Calculated properties

formula & symmetry & system & theory & remark & energy of the true interstitial relative to the lowest-energy configuration, in which it occupies a host site [eV] \\
\hline
pentatitanium trisilicide & P6$_3$/mcm & molybdenum hopping between interstitial positions & DFT (r2SCAN) & not checked against measurements; a lower, disordered structure isn't counted & 0.11 \\
dimolybdenum nitride & I4$_1$/amd & tantalum hopping between interstitial positions & PBEsol on r2SCAN geometries & not checked against measurements; the host's order may not be its lowest; the perfect host can distort, which makes this less sure; the whole cell distorts, so it may depend on the cell's size; a lower, rearranged form of the interstitial may be missing & 0.40 \\
cobalt disilicide & Fm$\bar{3}$m & silver hopping between interstitial positions & RPBE on r2SCAN geometries & not checked against measurements & 0.56 \\
ditungsten nitride & I4$_1$/amd & tantalum hopping between interstitial positions & RPBE on r2SCAN geometries & not checked against measurements; the host's order may not be its lowest & 1.12 \\